At the r2SCAN level, Ru solute atom at the [1-10]-axis Σ11 symmetric tilt CSL boundary on the (332) plane of fcc Cu (Cu-site substitution, d = 3.6 Å from the GB plane, GB area per solute 1.20 nm²) (remark: this method missed its lab check) shows a segregation energy from a substitutional site in bulk Cu (negative if bound) of -0.01 eV.

At the r2SCAN level, Sn at the coincidence interface of Cu(111) with Ti-terminated TiN(111) (substituting on the most open Cu site, one solute atom per 0.66 nm², matched at 4:3 surface cells, rotated by 30°, TiN strained by -2.4% and -2.4%) (remark: not checked against measurements; an idealized interface, with no sites tried inside the TiN) shows a segregation energy from a substitutional site in bulk Cu (negative if bound) of -0.28 eV.

At the PBEsol level, Ta at the coincidence interface of Cu(111) with bcc Ta(110) (solute coverage 1 atom per 0.78 nm², 14:10 coincidence cell, 10.2° rotation, Ta strained 3.1% and -2.7%) (remark: not checked against measurements; an idealized interface, with no sites tried inside the Ta) shows a segregation energy from a substitutional site in bulk Cu (negative if bound) (most stable site) of -0.70 eV.